First-principles data

Compound	Symmetry	Case	Functional	Work function [eV]
CuAl$_2$	C2/m, #12	(100) surface, 15.9 Å thick film	DFT (PBEsol)	4.16